Simulation summary

When Cd2Zn8Te5SSe4 (space group Pm) is calculated with DFT (PBE) (remark: doubtful: it includes the strain energy of another functional's geometry), the energy of mixing from CdZn4S3Se2 and CdZn4Te3Se2 in the Cm structure is -0.818 meV/atom.